Formula	Symmetry	Case	Theory	Remark	Surface energy [J/m2]
Ca3Zn2As4	C2/m	(010) surface, 8.2 Å film	MS-B86bl	doubtful: it includes the strain energy of another functional's geometry	0.8